First-principles data

B8 BeSe | HSE06, on the structure from r2SCAN, of the electrons alone, at long wavelengths | birefringence in HSE06: 0.122 | refractive index in HSE06: 3.173
K2Ti(BO3)2 (space group R-3m, no. 166) | HSE06, on the structure from r2SCAN, of the electrons alone, at long wavelengths | birefringence in HSE06: 0.232 | refractive index in HSE06: 1.817